crystal	space group	functional	result
CaAgZnSi2	I-4m2	r2SCAN meta-GGA	nearest neighbours (Si–Si) 2.31 Å; nearest neighbours (Ag–Si) 2.56 Å; nearest neighbours (Zn–Si) 2.56 Å; nearest neighbours (Ca–Si) 3.18 Å
ordered La2Ga0.5Al0.5	C2/m	r2SCAN meta-GGA	nearest neighbours (La–La) 3.16 Å; nearest neighbours (La–Ga) 3.26 Å; nearest neighbours (La–Al) 3.30 Å
Ti4CrRu3	P4/mmm	r2SCAN meta-GGA	nearest neighbours (Ti–Ru) 2.65 Å; nearest neighbours (Ti–Cr) 2.67 Å
BaMgS2	P4/nmm	r2SCAN+rVV10	nearest neighbours (Mg–S) 2.40 Å; nearest neighbours (Ba–S) 3.06 Å
Li2V3Si3O10	C2/c	r2SCAN+U	nearest neighbours (Si–O) 1.60 Å; nearest neighbours (Li–O) 1.93 Å; nearest neighbours (V–O) 2.11 Å
BaAg4In	F-43m	r2SCAN meta-GGA	nearest neighbours (Ag–Ag) 2.86 Å; nearest neighbours (Ag–In) 3.38 Å; nearest neighbours (Ba–Ag) 3.39 Å
Y2SnN	R-3m	r2SCAN meta-GGA	nearest neighbours (Y–N) 2.43 Å; nearest neighbours (Y–Sn) 3.23 Å
LaPaGe2O8	I-4m2	r2SCAN meta-GGA	nearest neighbours (Ge–O) 1.75 Å; nearest neighbours (Pa–O) 2.28 Å; nearest neighbours (La–O) 2.38 Å
Fr2CmO3	Cmc21	r2SCAN meta-GGA	nearest neighbours (Cm–O) 2.07 Å; nearest neighbours (Fr–O) 3.05 Å
AgUNbO6	P-31c	r2SCAN meta-GGA	nearest neighbours (Nb–O) 2.00 Å; nearest neighbours (U–O) 2.08 Å; nearest neighbours (Ag–O) 2.48 Å
Sc3CuO	Pm-3m	r2SCAN meta-GGA	nearest neighbours (Sc–O) 2.16 Å; nearest neighbours (Sc–Cu) 3.06 Å
cerium diphosphide	P21/c	r2SCAN meta-GGA	nearest neighbours (P–P) 2.22 Å; nearest neighbours (Ce–P) 2.91 Å
Ba8CaAu4	C2/m	r2SCAN meta-GGA	nearest neighbours (Ba–Au) 3.26 Å; nearest neighbours (Ba–Ca) 4.61 Å
K3TaPoSe3	R3m	r2SCAN+rVV10	nearest neighbours (Ta–Se) 2.39 Å; nearest neighbours (Ta–Po) 2.76 Å; nearest neighbours (K–Se) 3.33 Å
Rh3Zn2Ga	Cmmm	r2SCAN meta-GGA	nearest neighbours (Rh–Ga) 2.55 Å; nearest neighbours (Rh–Zn) 2.58 Å
Rb2BaZn2O4	C2/m	r2SCAN meta-GGA	nearest neighbours (Zn–O) 1.88 Å; nearest neighbours (Ba–O) 2.66 Å; nearest neighbours (Rb–O) 2.82 Å
Sc2Ti4Ge3N3	C2/c	r2SCAN meta-GGA	nearest neighbours (Ti–N) 2.09 Å; nearest neighbours (Sc–N) 2.21 Å; nearest neighbours (Ti–Ge) 2.72 Å
Ca5Si4	C2/m	r2SCAN meta-GGA	nearest neighbours (Si–Si) 2.44 Å; nearest neighbours (Ca–Si) 3.02 Å
Hf2GaN	R3m	r2SCAN meta-GGA	nearest neighbours (Hf–N) 2.22 Å; nearest neighbours (Hf–Ga) 2.88 Å
ScHf4Zr3N8	R-3m	r2SCAN meta-GGA	nearest neighbours (Hf–N) 2.24 Å; nearest neighbours (Sc–N) 2.28 Å; nearest neighbours (Zr–N) 2.30 Å
Ra2LaMoO6	C2/m	r2SCAN+U	nearest neighbours (Mo–O) 1.91 Å; nearest neighbours (La–O) 2.37 Å; nearest neighbours (Ra–O) 2.92 Å
La2PdZn7	P-4m2	r2SCAN meta-GGA	nearest neighbours (Zn–Zn) 2.47 Å; nearest neighbours (Pd–Zn) 2.54 Å; nearest neighbours (La–Pd) 3.30 Å
RhIrGa2	P4/mmm	r2SCAN meta-GGA	nearest neighbours (Rh–Ga) 2.60 Å; nearest neighbours (Ir–Ga) 2.62 Å
Sc2TiZn6	P6/mmm	r2SCAN meta-GGA	nearest neighbours (Zn–Zn) 2.45 Å; nearest neighbours (Ti–Zn) 2.89 Å; nearest neighbours (Sc–Zn) 2.93 Å